Relaxed structures from a DFT study of interstitial H in amorphous In-Ti oxide (In:Ti = 5:1)

They can include metastable forms and reference structures, such as a clean host or a free molecule. Learned potentials proposed many of the starting structures, and made any amorphous part.

A periodic cell (HIn50O95Ti10, charge -1), relaxed in r2SCAN:
156
Lattice="12.6087 0 0 0 12.6087 0 0 0 12.6087" pbc="T T T"
In 4.714 3.686 0.091
O 10.702 0.16 0.326
In 11.928 2.099 0.31
In 2.728 0.668 0.385
O 0.029 4.199 0.367
O 6.713 7.19 0.404
O 1.074 9.821 0.43
O 6.715 3.768 0.721
O 11.406 6.976 0.739
In 12.327 11.386 0.786
In 3.076 9.952 0.911
O 6.501 0.442 1
O 0.729 0.661 1.013
In 8.698 0.081 1.177
O 1.85 6.92 1.233
Ti 9.34 9.351 1.202
O 3.955 2.054 1.28
O 4.519 5.609 1.382
In 7.982 6.073 1.54
O 8.193 10.681 1.513
O 8.637 2.156 1.609
O 11.031 9.964 1.601
In 1.608 4.692 1.679
O 5.362 9.802 1.877
O 9.922 5.179 2.029
O 3.115 11.927 2.022
In 5.223 11.929 2.123
O 8.994 7.848 2.328
O 11.429 2.204 2.37
In 6.641 2.44 2.379
Ti 11.319 6.576 2.705
H 9.474 12.493 2.929
O 1.656 2.984 2.999
In 9.854 3.323 2.984
O 12.525 8.108 3.018
O 2.892 9.391 3.017
O 12.557 5.355 3.063
Ti 4.769 5.529 3.119
O 6.686 5.893 3.138
O 0.291 11.209 3.061
O 5.026 3.679 3.247
In 2.065 7.484 3.278
O 5.527 0.963 3.405
In 3.579 2.143 3.41
In 0.236 1.264 3.516
O 2.724 5.398 3.461
Ti 5.033 9.241 3.648
Ti 11.83 9.745 3.559
O 4.457 7.456 3.8
O 7.866 3.3 3.917
In 2.314 11.228 3.884
O 10.037 9.958 4.099
O 4.669 11.084 4.125
O 2.155 0.711 4.336
O 10.529 6.855 4.329
O 6.709 8.997 4.337
In 8.8 8.166 4.456
In 1.124 4.402 4.642
In 9.648 12.01 4.673
O 11.595 0.237 4.968
In 7.129 4.975 4.951
O 8.214 0.921 5.079
O 12.476 2.73 5.122
O 10.01 3.783 5.12
In 5.556 0.122 5.291
O 5.118 5.309 5.328
O 2.14 7.4 5.344
O 12.463 9.61 5.311
O 4.331 1.885 5.567
Ti 8.633 2.555 5.669
O 8.389 6.312 5.8
In 4.128 7.085 6.046
O 4.304 9.278 6.048
O 1.898 11.255 6.049
O 0.106 5.556 6.117
In 10.56 5.668 6.12
O 2.215 3.466 6.2
O 6.863 11.563 6.314
In 6.615 9.5 6.434
In 12.348 11.435 6.444
In 2.534 0.931 6.451
In 4.28 3.766 6.456
In 0.526 7.832 6.517
O 8.564 8.806 6.457
Ti 11.78 2.129 6.63
O 7.323 3.472 6.592
O 10.041 11.467 6.701
O 9.922 1.908 6.931
O 4.172 12.096 6.906
Ti 3.143 10.248 7.091
O 0.279 0.754 7.247
O 11.177 7.734 7.17
O 5.963 7.602 7.34
O 3.465 5.586 7.394
In 10.053 9.536 7.691
In 1.365 4.684 7.758
O 1.964 8.938 7.762
In 8.035 6.752 7.873
O 12.178 3.328 8.003
In 9.219 0.239 8.083
O 9.848 5.489 8.11
O 11.95 10.312 8.24
In 5.928 11.976 8.225
O 2.514 1.648 8.347
O 7.31 1.003 8.402
O 5.016 3.343 8.433
O 0.797 6.632 8.53
O 6.763 10.059 8.559
In 7.104 3.191 8.691
O 4.044 10.294 8.748
O 6.779 5.458 9.113
O 9.229 8.112 9.131
In 5.252 8.626 9.105
In 11.184 6.862 9.165
In 4.385 5.299 9.255
O 1.328 11.69 9.3
In 0.774 1.111 9.416
O 10.778 1.054 9.41
O 9.311 11.159 9.448
O 3.663 7.339 9.528
O 2.467 4.187 9.567
Ti 1.88 7.824 9.58
O 4.893 0.082 9.849
In 3.907 2.056 9.792
In 10.76 3.244 9.782
Ti 0.176 10.249 9.885
O 8.634 3.24 10.003
O 12.306 8.373 10.312
In 8.132 9.625 10.294
In 3.152 11.449 10.307
O 1.922 9.491 10.397
O 11.589 5.211 10.483
O 6.6 8.11 10.545
O 0.06 2.513 10.774
In 10.154 12.394 10.946
O 2.463 0.978 10.967
In 1.062 4.465 11.092
O 5.459 2.334 11.2
In 6.968 6.144 11.166
O 1.65 6.696 11.176
O 11.926 11.178 11.174
O 4.954 5.395 11.264
O 6.665 10.732 11.444
In 6.203 0.195 11.524
O 8.3 0.721 11.657
O 10.333 3.111 12.022
In 8.25 2.933 12.097
O 9.137 9.081 12.07
O 8.62 5.336 12.163
O 3.879 11.519 12.244
O 4.071 8.553 12.348
In 3.482 6.573 12.393
O 2.703 4.387 12.5
In 10.728 5.172 12.486
In 0.403 7.942 12.475
In 6.112 9.09 12.586

A periodic cell (HIn50O95Ti10, charge -1), relaxed in HSE06:
156
Lattice="12.6087 0 0 0 12.6087 0 0 0 12.6087" pbc="T T T"
In 4.689 3.65 0.085
O 10.69 0.154 0.314
In 11.917 2.083 0.331
In 2.715 0.64 0.364
O 0.023 4.185 0.368
O 6.708 7.198 0.385
O 1.052 9.799 0.402
O 6.676 3.696 0.706
O 11.413 6.951 0.748
In 12.304 11.363 0.771
O 0.716 0.623 0.93
In 3.038 9.94 0.91
O 6.485 0.415 1.01
In 8.703 0.1 1.188
O 1.834 6.9 1.237
Ti 9.334 9.375 1.19
O 3.894 2.042 1.278
O 4.517 5.596 1.387
In 7.984 6.124 1.544
O 8.233 10.715 1.521
O 8.625 2.159 1.624
O 11.033 9.936 1.597
In 1.592 4.684 1.685
O 5.377 9.8 1.881
O 9.914 5.196 2.032
O 3.116 11.91 2.011
In 5.209 11.92 2.132
O 8.947 7.894 2.321
O 11.428 2.207 2.392
In 6.634 2.441 2.401
Ti 11.335 6.566 2.704
H 9.514 12.506 2.929
O 1.637 2.996 3.035
In 9.836 3.336 2.966
O 12.531 8.085 3.031
O 2.895 9.377 3.007
O 0.314 11.138 3.029
O 12.549 5.345 3.073
Ti 4.77 5.506 3.107
O 6.681 5.847 3.116
O 4.998 3.663 3.229
In 2.076 7.475 3.273
O 5.517 0.953 3.412
In 3.56 2.138 3.401
O 2.721 5.394 3.448
In 0.225 1.337 3.594
Ti 5.032 9.229 3.627
Ti 11.851 9.726 3.558
O 4.473 7.446 3.789
O 7.855 3.295 3.931
In 2.298 11.222 3.866
O 10.073 9.972 4.096
O 4.643 11.062 4.117
O 2.147 0.705 4.332
O 10.512 6.871 4.297
O 6.689 9.007 4.332
In 8.809 8.207 4.442
In 1.121 4.43 4.659
In 9.713 12.018 4.665
In 7.144 4.985 4.95
O 11.665 0.181 4.954
O 8.346 0.954 5.094
O 9.996 3.837 5.081
O 12.465 2.753 5.197
In 5.483 0.092 5.282
O 5.127 5.282 5.318
O 2.147 7.371 5.336
O 12.485 9.614 5.306
O 4.296 1.885 5.569
Ti 8.691 2.586 5.667
O 8.373 6.35 5.79
In 4.143 7.069 6.025
O 0.088 5.575 6.12
In 10.55 5.711 6.096
O 4.306 9.257 6.062
O 1.921 11.258 6.051
O 2.209 3.527 6.213
O 6.839 11.583 6.279
O 8.581 8.868 6.414
In 6.627 9.514 6.418
In 2.542 0.89 6.454
In 4.268 3.765 6.466
In 0.538 7.844 6.503
In 12.374 11.427 6.46
O 7.384 3.494 6.598
Ti 11.83 2.156 6.725
O 10.071 11.491 6.71
O 9.983 1.958 6.944
O 4.182 12.087 6.925
Ti 3.151 10.22 7.088
O 11.196 7.763 7.168
O 0.301 0.752 7.286
O 5.992 7.613 7.321
O 3.504 5.597 7.4
O 1.968 8.94 7.734
In 10.059 9.549 7.679
In 1.366 4.726 7.759
In 8.034 6.759 7.87
In 9.24 0.266 8.069
O 12.21 3.347 8.063
O 9.851 5.542 8.077
In 5.972 11.992 8.205
O 2.564 1.647 8.332
O 11.954 10.321 8.257
O 7.333 1.024 8.375
O 5.037 3.354 8.436
O 0.799 6.655 8.525
O 6.746 10.067 8.539
In 7.136 3.224 8.672
O 4.024 10.265 8.739
O 6.797 5.472 9.122
In 11.188 6.868 9.148
O 9.213 8.141 9.1
In 5.257 8.611 9.068
In 4.354 5.288 9.274
O 10.727 1.069 9.43
O 9.27 11.183 9.449
O 1.302 11.707 9.389
In 0.859 1.139 9.452
O 3.658 7.345 9.519
O 2.426 4.23 9.558
Ti 1.882 7.815 9.586
O 4.933 0.032 9.849
In 3.986 1.994 9.758
In 10.761 3.219 9.834
Ti 0.153 10.238 9.903
O 8.631 3.258 10.021
O 12.289 8.362 10.314
In 8.118 9.627 10.289
In 3.16 11.423 10.287
O 1.898 9.474 10.366
O 11.566 5.207 10.489
O 6.582 8.113 10.529
O 0.06 2.496 10.789
In 10.134 12.388 10.943
O 2.523 1.007 10.95
In 1.051 4.455 11.101
O 5.447 2.294 11.212
In 6.952 6.147 11.166
O 1.65 6.703 11.174
O 11.867 11.127 11.175
O 4.943 5.382 11.265
In 6.222 0.179 11.539
O 6.653 10.716 11.458
O 8.291 0.729 11.676
In 8.237 2.93 12.105
O 10.323 3.108 12.052
O 9.116 9.1 12.072
O 8.593 5.336 12.191
O 3.811 11.482 12.228
In 3.468 6.55 12.411
O 4.044 8.527 12.389
O 2.691 4.389 12.51
In 10.71 5.167 12.49
In 0.394 7.92 12.472
In 6.069 9.076 12.567

A periodic cell (HIn50O95Ti10, charge +1), relaxed in r2SCAN:
156
Lattice="12.6087 0 0 0 12.6087 0 0 0 12.6087" pbc="T T T"
In 4.695 3.661 0.057
O 8.538 9.749 0.081
O 10.679 0.134 0.307
In 11.929 2.084 0.313
In 2.7 0.665 0.382
O 0.022 4.173 0.37
O 6.629 7.132 0.364
O 1.058 9.792 0.364
O 6.687 3.741 0.693
O 11.436 6.941 0.746
In 3.051 9.953 0.85
In 12.313 11.337 0.758
O 6.493 0.35 0.907
In 8.645 0.151 0.997
O 0.698 0.624 1.045
O 1.879 6.88 1.222
O 3.955 2.035 1.282
O 4.518 5.557 1.387
In 7.97 6.177 1.525
O 8.574 2.136 1.57
O 11.019 9.881 1.588
In 1.619 4.66 1.676
Ti 9.231 9.703 1.748
O 5.588 9.818 1.9
O 9.886 5.258 1.995
O 3.119 11.908 2.002
In 5.213 11.919 2.095
O 11.377 2.175 2.369
In 6.604 2.449 2.365
O 8.793 8.003 2.389
O 8.672 11.387 2.53
Ti 11.38 6.534 2.694
In 9.797 3.357 2.778
O 2.994 9.356 2.941
O 1.615 2.949 3.026
O -0.001 8.023 3.004
O 0.394 11.003 2.963
O 12.54 5.26 3.066
Ti 4.789 5.503 3.116
O 6.711 5.846 3.14
O 5.041 3.645 3.291
In 2.163 7.456 3.259
O 5.545 0.94 3.374
In 3.556 2.117 3.402
In 0.203 1.233 3.503
O 2.734 5.349 3.46
Ti 11.912 9.637 3.548
Ti 5.087 9.217 3.61
O 4.496 7.424 3.78
O 7.936 3.31 3.887
In 2.35 11.177 3.859
O 10.04 9.779 4.023
O 4.669 11.048 4.094
O 2.111 0.664 4.319
O 10.527 6.841 4.288
O 6.73 8.963 4.392
In 8.762 8.056 4.539
In 9.557 11.794 4.539
In 1.13 4.381 4.647
O 11.538 12.565 4.683
O 8.343 0.857 4.855
H 11.063 3.408 5.015
O 10.136 3.818 4.953
In 7.11 4.933 4.966
In 5.51 0.073 5.25
O 12.35 2.692 5.188
O 5.12 5.29 5.349
O 2.166 7.369 5.329
O 12.469 9.524 5.298
O 4.285 1.849 5.532
Ti 8.66 2.456 5.523
O 8.402 6.241 5.823
O 4.321 9.26 6.036
O 1.888 11.198 6.018
O 0.091 5.527 6.12
In 4.151 7.079 6.058
O 2.162 3.436 6.206
In 10.576 5.805 6.168
O 6.892 11.586 6.266
In 2.522 0.856 6.434
In 4.232 3.735 6.422
In 6.621 9.508 6.449
In 12.309 11.376 6.352
O 7.378 3.337 6.501
In 0.567 7.801 6.528
O 8.562 8.726 6.55
O 10.019 11.413 6.636
O 9.972 1.902 6.799
Ti 11.831 2.107 6.814
O 4.171 12.061 6.866
Ti 3.15 10.213 7.071
O 0.259 0.662 7.189
O 11.198 7.741 7.185
O 3.447 5.568 7.385
O 5.97 7.61 7.374
In 1.394 4.697 7.775
O 1.99 8.901 7.755
In 10.056 9.537 7.754
In 8.035 6.807 7.916
In 9.22 0.21 7.998
O 12.223 3.333 8.099
O 9.844 5.547 8.136
O 11.971 10.315 8.223
In 5.924 11.99 8.189
O 7.338 0.992 8.348
O 2.471 1.627 8.31
O 5.028 3.333 8.37
O 0.805 6.625 8.536
O 6.787 10.091 8.533
In 7.117 3.169 8.621
O 4.059 10.29 8.724
O 6.776 5.439 9.083
In 5.285 8.66 9.147
In 4.424 5.299 9.219
In 11.21 6.875 9.201
O 10.774 1.079 9.297
O 9.267 8.177 9.261
O 1.339 11.683 9.309
O 9.338 11.164 9.44
In 0.805 1.087 9.467
O 3.711 7.339 9.524
O 2.496 4.145 9.573
Ti 1.931 7.811 9.576
In 3.869 2.107 9.748
O 4.844 0.136 9.76
In 10.752 3.25 9.828
Ti 0.186 10.236 9.874
O 8.633 3.26 9.958
O 12.296 8.377 10.34
In 8.092 9.734 10.328
In 3.175 11.45 10.272
O 1.942 9.473 10.369
O 11.607 5.196 10.492
O 6.696 8.114 10.533
O 0.022 2.472 10.802
In 10.198 12.448 10.883
O 2.462 1.025 10.968
O 5.462 2.344 11.149
In 1.078 4.441 11.098
In 6.953 6.116 11.141
O 11.924 11.195 11.147
O 4.942 5.376 11.241
O 1.685 6.675 11.16
O 6.461 10.747 11.274
In 6.144 0.225 11.439
O 8.285 0.736 11.549
In 8.193 2.978 12.025
O 10.292 3.098 12.055
O 8.617 5.351 12.148
O 3.834 11.541 12.219
In 3.522 6.573 12.397
O 4.121 8.559 12.371
O 2.697 4.351 12.499
In 10.724 5.171 12.473
In 0.429 7.892 12.463
In 6.188 9.094 12.577

A periodic cell (HIn50O95Ti10, charge +1), relaxed in HSE06:
156
Lattice="12.6087 0 0 0 12.6087 0 0 0 12.6087" pbc="T T T"
In 4.676 3.631 0.05
O 8.558 9.778 0.109
O 10.659 0.13 0.298
In 11.923 2.068 0.324
O 1.034 9.768 0.349
In 2.689 0.639 0.357
O 0.024 4.157 0.367
O 6.673 7.161 0.352
O 6.656 3.665 0.677
In 12.291 11.317 0.741
O 11.442 6.918 0.757
In 3.016 9.938 0.844
O 6.484 0.297 0.902
In 8.633 0.156 1.007
O 0.688 0.585 0.958
O 1.865 6.869 1.222
O 3.897 2.025 1.275
O 4.53 5.562 1.385
In 7.99 6.219 1.538
O 8.567 2.129 1.596
O 11.022 9.88 1.61
In 1.607 4.656 1.678
Ti 9.236 9.723 1.751
O 5.596 9.813 1.91
O 9.889 5.256 2.005
O 3.124 11.888 1.985
In 5.202 11.91 2.103
O 11.386 2.172 2.379
In 6.611 2.465 2.398
O 8.782 8.034 2.405
O 8.711 11.403 2.538
Ti 11.39 6.527 2.698
In 9.798 3.354 2.775
O 2.995 9.346 2.936
O 12.602 8.011 3.023
O 0.407 10.963 2.956
O 1.607 2.964 3.054
O 12.542 5.264 3.072
Ti 4.795 5.494 3.097
O 6.713 5.809 3.117
In 2.168 7.452 3.249
O 5.019 3.639 3.266
O 5.545 0.938 3.369
In 3.545 2.119 3.388
O 2.738 5.352 3.438
In 0.194 1.288 3.571
Ti 5.086 9.209 3.596
Ti 11.924 9.631 3.552
O 4.511 7.417 3.768
In 2.341 11.176 3.839
O 7.945 3.317 3.906
O 10.067 9.795 4.042
O 4.652 11.035 4.086
O 2.108 0.661 4.312
O 10.518 6.842 4.272
O 6.71 8.97 4.39
In 8.774 8.088 4.539
In 9.6 11.806 4.542
In 1.143 4.417 4.657
O 11.578 12.55 4.687
O 8.429 0.885 4.865
O 10.148 3.812 4.94
H 11.071 3.417 5.027
In 7.125 4.949 4.964
In 5.471 0.057 5.232
O 12.357 2.711 5.229
O 5.13 5.269 5.339
O 2.168 7.334 5.317
O 12.484 9.535 5.3
O 4.264 1.851 5.524
Ti 8.7 2.474 5.533
O 8.398 6.271 5.812
In 4.159 7.063 6.037
O 4.316 9.239 6.042
O 1.906 11.204 6.019
O 0.079 5.538 6.123
O 2.168 3.492 6.213
In 10.577 5.844 6.159
O 6.87 11.599 6.238
In 2.535 0.823 6.426
In 4.233 3.734 6.429
In 6.623 9.522 6.436
In 12.324 11.376 6.366
O 7.429 3.364 6.508
In 0.577 7.809 6.512
O 8.567 8.763 6.53
O 10.037 11.431 6.648
O 10.006 1.928 6.816
Ti 11.854 2.122 6.851
O 4.182 12.053 6.869
Ti 3.154 10.189 7.061
O 0.262 0.667 7.205
O 11.216 7.759 7.184
O 3.485 5.575 7.392
O 5.989 7.622 7.359
O 1.995 8.895 7.723
In 10.063 9.544 7.743
In 1.401 4.721 7.776
In 8.032 6.823 7.909
In 9.24 0.228 8.003
O 12.24 3.332 8.127
O 9.841 5.597 8.112
O 11.97 10.319 8.24
In 5.949 12.016 8.162
O 7.357 1.009 8.322
O 2.505 1.61 8.291
O 5.05 3.341 8.371
O 0.809 6.634 8.531
O 6.749 10.106 8.517
In 7.146 3.195 8.607
O 4.025 10.266 8.712
O 6.789 5.458 9.094
In 5.275 8.648 9.113
In 4.416 5.293 9.234
In 11.212 6.874 9.19
O 9.243 8.203 9.233
O 10.734 1.082 9.331
O 9.3 11.18 9.441
O 1.291 11.703 9.408
In 0.861 1.119 9.486
O 3.702 7.341 9.517
O 2.475 4.163 9.565
Ti 1.928 7.8 9.573
In 3.916 2.071 9.72
O 4.869 0.099 9.757
In 10.755 3.224 9.864
Ti 0.154 10.22 9.894
O 8.634 3.272 9.971
In 3.171 11.438 10.244
O 12.268 8.359 10.342
O 1.906 9.453 10.334
In 8.059 9.738 10.295
O 11.588 5.188 10.496
O 6.669 8.122 10.519
O 0.022 2.466 10.809
In 10.173 12.429 10.892
O 2.505 1.065 10.953
In 1.077 4.43 11.103
In 6.949 6.128 11.146
O 5.438 2.314 11.153
O 4.943 5.374 11.245
O 1.684 6.682 11.156
O 11.851 11.124 11.158
O 6.47 10.739 11.294
In 6.157 0.217 11.442
O 8.272 0.747 11.566
In 8.192 2.975 12.034
O 10.289 3.094 12.079
O 8.598 5.344 12.175
O 3.759 11.503 12.191
In 3.51 6.559 12.407
O 4.111 8.537 12.414
O 2.695 4.369 12.507
In 10.715 5.162 12.476
In 0.417 7.872 12.457
In 6.166 9.098 12.576

A periodic cell (HIn50O95Ti10, charge -1), relaxed in r2SCAN:
156
Lattice="12.6087 0 0 0 12.6087 0 0 0 12.6087" pbc="T T T"
In 4.711 3.675 0.034
In 6.246 9.078 0.013
In 12.012 2.091 0.201
O 8.506 9.723 0.187
O 10.691 0.139 0.33
In 2.743 0.656 0.323
O 0.087 4.194 0.326
O 1.055 9.76 0.349
O 6.728 7.115 0.413
O 6.697 3.743 0.671
In 12.336 11.327 0.736
O 11.406 6.948 0.778
In 3.055 9.961 0.825
O 6.505 0.362 0.863
In 8.656 0.198 1.028
O 0.74 0.593 0.965
O 3.956 2.055 1.217
O 1.87 6.907 1.224
O 4.533 5.595 1.388
O 8.644 2.188 1.592
In 8.047 6.119 1.591
O 10.986 9.983 1.639
In 1.665 4.684 1.658
Ti 9.218 9.714 1.849
O 5.646 9.815 1.925
O 3.197 11.912 1.967
O 9.948 5.143 2.096
In 5.286 11.924 2.1
O 11.573 2.266 2.224
In 6.683 2.52 2.397
O 8.894 7.948 2.441
O 8.591 11.429 2.565
Ti 11.364 6.566 2.75
O 1.709 2.978 2.944
O 3.036 9.361 2.92
O 0.515 10.986 2.894
In 9.977 3.225 3.043
O 12.602 5.341 3.045
Ti 4.81 5.536 3.123
O 12.529 8.115 3.064
O 6.738 5.854 3.179
O 5.556 0.99 3.326
In 3.603 2.121 3.345
O 5.059 3.676 3.268
In 2.115 7.491 3.256
In 0.211 1.135 3.391
O 2.755 5.405 3.476
Ti 5.121 9.231 3.629
Ti 11.887 9.786 3.599
O 4.522 7.448 3.806
In 2.429 11.193 3.843
O 7.968 3.362 3.92
O 9.962 9.807 4.032
H 9.848 1.672 4.14
O 4.735 11.085 4.095
O 2.134 0.671 4.245
O 10.534 6.766 4.368
O 6.757 8.955 4.415
O 11.516 12.292 4.457
In 1.12 4.327 4.591
In 8.802 8.034 4.6
In 9.428 11.881 4.566
O 7.919 0.751 5.01
O 12.49 2.58 4.966
In 7.142 4.926 5.026
In 5.637 0.151 5.244
O 2.159 7.487 5.317
O 12.403 9.577 5.343
O 5.136 5.315 5.352
O 4.312 1.864 5.502
Ti 8.654 2.351 5.503
O 10.204 3.721 5.464
O 8.396 6.254 5.894
In 4.128 7.102 6.045
O 4.3 9.294 6.017
O 1.845 11.237 5.992
O 0.154 5.543 6.09
O 2.191 3.44 6.176
In 10.579 5.663 6.234
In 2.471 0.935 6.355
In 4.254 3.75 6.396
O 6.806 11.5 6.356
In 12.244 11.481 6.356
Ti 11.595 2.393 6.502
O 7.393 3.331 6.526
In 0.529 7.821 6.505
In 6.581 9.458 6.488
O 8.529 8.71 6.604
O 9.963 11.391 6.631
O 9.884 1.619 6.748
O 4.117 12.1 6.823
O 0.052 0.839 7.048
Ti 3.123 10.268 7.034
O 11.178 7.705 7.198
O 3.444 5.59 7.37
O 5.909 7.609 7.422
In 1.393 4.712 7.724
O 1.966 8.93 7.745
In 10.056 9.515 7.737
O 12.079 3.437 7.947
In 8.034 6.799 7.96
In 9.179 0.151 8.063
O 9.836 5.543 8.24
O 11.929 10.332 8.207
In 5.832 11.957 8.198
O 2.395 1.623 8.262
O 5.003 3.342 8.36
O 7.291 0.931 8.459
O 0.805 6.636 8.536
In 7.093 3.121 8.621
O 6.756 10.072 8.593
O 4.036 10.332 8.702
O 6.772 5.45 9.117
In 0.604 1.127 9.242
In 4.45 5.328 9.199
In 11.201 6.889 9.228
In 5.245 8.688 9.208
O 1.247 11.727 9.216
O 10.772 1.083 9.348
O 9.26 8.191 9.289
O 2.503 4.169 9.531
O 3.682 7.357 9.53
Ti 1.904 7.853 9.546
O 9.35 11.152 9.495
In 3.776 2.132 9.724
O 4.793 0.164 9.759
In 10.726 3.331 9.766
Ti 0.159 10.261 9.849
O 8.607 3.266 9.963
In 3.076 11.539 10.207
O 12.293 8.395 10.327
O 1.917 9.53 10.333
In 8.069 9.735 10.331
O 11.614 5.243 10.529
O 6.679 8.106 10.575
O 0.045 2.552 10.676
O 2.388 1.026 10.918
In 10.193 12.467 10.923
O 5.412 2.363 11.102
In 1.088 4.492 11.052
O 4.957 5.409 11.233
In 6.982 6.103 11.188
O 1.68 6.717 11.156
O 11.915 11.192 11.152
O 6.483 10.766 11.313
In 6.163 0.262 11.392
O 8.3 0.764 11.563
O 10.349 3.086 11.985
In 8.26 2.993 12.063
O 3.765 11.508 12.143
O 8.664 5.324 12.19
In 3.522 6.589 12.387
O 4.168 8.558 12.391
O 2.726 4.411 12.457
In 0.4 7.873 12.466
In 10.766 5.124 12.552

A periodic cell (HIn50O95Ti10, charge -1), relaxed in HSE06:
156
Lattice="12.6087 0 0 0 12.6087 0 0 0 12.6087" pbc="T T T"
In 4.702 3.644 0.039
In 6.255 9.101 0.008
In 12.024 2.054 0.177
O 10.641 0.105 0.322
In 2.728 0.631 0.295
O 0.085 4.173 0.318
O 8.458 9.788 0.307
O 6.773 7.15 0.378
O 1.034 9.732 0.351
O 6.68 3.667 0.673
In 12.296 11.295 0.729
O 6.481 0.242 0.838
O 0.723 0.526 0.829
O 11.419 6.911 0.792
In 3.029 9.942 0.807
In 8.608 0.121 1.012
O 3.907 2.035 1.218
O 1.865 6.887 1.227
O 4.556 5.598 1.393
O 8.592 2.109 1.595
In 8.049 6.15 1.587
In 1.645 4.671 1.662
O 10.986 9.948 1.662
Ti 9.222 9.72 1.906
O 5.625 9.807 1.927
O 3.167 11.886 1.944
O 9.945 5.123 2.075
In 5.238 11.915 2.103
O 11.598 2.218 2.191
In 6.689 2.547 2.452
O 8.883 7.941 2.466
O 8.637 11.435 2.612
Ti 11.366 6.529 2.757
In 9.931 3.167 2.867
O 3.026 9.353 2.915
O 0.481 10.938 2.916
O 1.696 2.995 2.981
O 12.595 5.319 3.054
Ti 4.815 5.532 3.111
O 12.529 8.065 3.092
O 6.736 5.824 3.158
In 2.132 7.482 3.246
O 5.564 0.987 3.314
In 3.584 2.131 3.335
O 5.045 3.671 3.256
In 0.176 1.216 3.503
O 2.762 5.404 3.456
Ti 5.106 9.228 3.608
Ti 11.896 9.726 3.603
O 4.535 7.441 3.79
In 2.39 11.19 3.819
O 8.024 3.407 3.926
O 9.988 9.788 4.05
O 4.701 11.081 4.076
O 2.112 0.669 4.238
H 10.015 1.913 4.207
O 10.52 6.731 4.356
O 6.732 8.967 4.396
O 11.519 12.371 4.502
In 1.141 4.372 4.617
In 8.798 8.028 4.6
In 9.463 11.867 4.59
O 8.068 0.81 4.955
O 12.487 2.66 5.028
In 7.149 4.939 5.026
In 5.581 0.14 5.212
O 5.142 5.299 5.345
O 2.173 7.455 5.305
O 12.409 9.596 5.351
O 4.282 1.873 5.48
Ti 8.738 2.396 5.515
O 10.227 3.742 5.787
O 8.383 6.276 5.893
In 4.144 7.095 6.032
O 4.303 9.286 6.016
O 1.866 11.235 5.991
O 0.165 5.565 6.117
O 2.204 3.491 6.197
In 10.592 5.734 6.27
O 6.812 11.546 6.29
In 2.461 0.916 6.35
In 4.257 3.749 6.407
In 6.584 9.494 6.448
In 12.253 11.509 6.367
Ti 11.571 2.475 6.548
O 7.421 3.338 6.505
In 0.561 7.839 6.499
O 8.526 8.74 6.574
O 9.984 11.373 6.642
O 9.946 1.542 6.71
O 4.135 12.103 6.805
Ti 3.127 10.249 7.02
O 0.106 0.848 7.061
O 11.216 7.721 7.197
O 3.483 5.602 7.384
O 5.924 7.639 7.399
In 1.41 4.741 7.74
O 1.99 8.921 7.716
In 10.085 9.505 7.697
O 12.119 3.423 8.027
In 8.016 6.836 7.954
In 9.199 0.159 8.057
In 5.848 12.011 8.146
O 11.938 10.331 8.225
O 2.454 1.597 8.254
O 9.818 5.645 8.254
O 7.312 0.956 8.408
O 5.033 3.352 8.36
O 0.815 6.651 8.549
O 6.696 10.11 8.531
In 7.131 3.143 8.586
O 3.992 10.336 8.688
O 6.776 5.473 9.115
In 0.641 1.165 9.215
In 4.457 5.329 9.214
In 11.212 6.896 9.239
O 9.235 8.249 9.246
In 5.217 8.696 9.162
O 1.188 11.754 9.331
O 10.741 1.086 9.373
O 2.498 4.18 9.534
O 3.677 7.362 9.53
O 9.306 11.188 9.487
Ti 1.905 7.842 9.562
O 4.824 0.142 9.745
In 3.822 2.121 9.71
In 10.741 3.289 9.812
Ti 0.128 10.251 9.872
O 8.615 3.274 9.959
In 8.011 9.752 10.217
In 3.069 11.56 10.183
O 12.273 8.37 10.348
O 1.881 9.512 10.304
O 11.607 5.222 10.533
O 6.654 8.118 10.528
O 0.053 2.527 10.691
O 2.445 1.056 10.9
In 10.168 12.45 10.924
O 5.399 2.337 11.118
In 1.097 4.475 11.063
O 4.963 5.401 11.241
In 6.979 6.123 11.175
O 1.69 6.718 11.162
O 11.827 11.104 11.167
O 6.496 10.746 11.285
In 6.159 0.239 11.384
O 8.268 0.767 11.565
In 8.238 2.965 12.048
O 10.333 3.069 12.023
O 3.717 11.478 12.117
O 8.639 5.309 12.202
In 3.526 6.577 12.403
O 4.175 8.538 12.428
O 2.731 4.416 12.478
In 10.756 5.113 12.537
In 0.395 7.849 12.471
